monoclinic CsRb2TlCl4 (P2/m, no. 10) was studied in DFT-r2SCAN (remark: doubtful), where its hole mass (harmonic mean over directions) equals 2.393 m_e.

trigonal SrCu2F6 (P-31m, no. 162) was studied in PET-OMat-S (machine-learned potential), where its volume equals 14.5 Å³ per atom.

rhombohedral HgIn2Se2 (R-3m, no. 166) was studied in DFT-PBEsol (remark: doubtful: it relaxed to a cell whose proportions differ from the given one's by over 8%), where its bulk modulus equals 18 GPa.

orthorhombic In3PAs2 (Pmm2, no. 25) was studied in DFT-PBEsol (remark: without LO-TO splitting), where its highest zone-center phonon frequency equals 315 cm⁻¹.

Within PBEsol+SOC, cubic In2MnZnF6 (Fm-3m, no. 225) (remark: doubtful) is found to have a hole mass (harmonic mean over directions) of 2.000 m_e.

rhombohedral CdPbF6 (R-3, no. 148) ((0001) biaxial strain, ε_∥ = +3%, ε_⊥ = 0) was studied in DFT-HSE06 (remark: doubtful: it relaxed to a cell whose proportions differ from the given one's by over 8%; without LO-TO splitting), where its highest zone-center phonon frequency equals 575 cm⁻¹.

tetragonal NaZnAsO4 (I-4, no. 82) was studied in HSE12s, where its calculated smallest direct gap equals 5.681 eV.

Within DFT-PBEsol, trigonal ZrMn2O6 (P-31m, no. 162) (with the lattice vectors of TiMn2O6) is found to have a calculated band gap of 0.94 eV.